Simulation summary

Q: What does DFT (r2SCAN) give for RhNi15Fe4 in P4/mmm?
A: The mean Bader basin volume (Fe) is 10.1 Å³, the mean Bader basin volume (Ni) is 11.0 Å³ and the mean Bader basin volume (Rh) is 14.3 Å³.

Q: What does r²SCAN+U+rVV10 give for KAgCoCl5 in C2/c?
A: The mean Bader basin volume (K) is 21.4 Å³, the mean Bader basin volume (Ag) is 16.8 Å³, the mean Bader basin volume (Co) is 12.8 Å³ and the mean Bader basin volume (Cl) is 31.0 Å³.

Q: What does r²SCAN+rVV10 give for Cd2TeSe in P3m1?
A: The shear modulus is 13.3 GPa, the Young's modulus is 36.5 GPa, the Poisson ratio is 0.37, the density is 5.70 g/cm³, the hydrostatic bulk modulus is 47.2 GPa and the universal anisotropy index is 0.34.

Q: What does DFT (r2SCAN) give for Co2CsS2 in I4/mmm?
A: The electrons per atom (filled shells, Cs 5p) is 6.0, the band centre from the Fermi level (filled shells, Cs 5p) is -9.39 eV, the electrons per atom (filled shells, Co 3d) is 7.6, the band centre from the Fermi level (filled shells, Co 3d) is -2.50 eV, the electrons per atom (filled shells, S 3p) is 5.0 and the band centre from the Fermi level (filled shells, S 3p) is -4.01 eV.

Q: What does DFT (r2SCAN) give for Sn4CoMn in I422?
A: The formation energy is 0.06 eV/atom.

Task: estimate the DFT (r2SCAN) result for Co3Ti in R-3m.
Answer: resistivity times mean free path along worst axis 16.2 ×10⁻¹⁶ Ω m² and spin polarisation of current 14 %

Task: estimate the DFT (r2SCAN) result for Fe2MgLa2 in Cmmm.
Answer: interband ε2 (3 eV) 11 and interband ε2 (5 eV) 4.8

Q: What does DFT (r2SCAN) give for PtPdLaSi2 in P4/nmm?
A: The mean Bader basin volume (La) is 20.3 Å³, the mean Bader basin volume (Pd) is 19.6 Å³, the mean Bader basin volume (Pt) is 24.3 Å³ and the mean Bader basin volume (Si) is 13.7 Å³.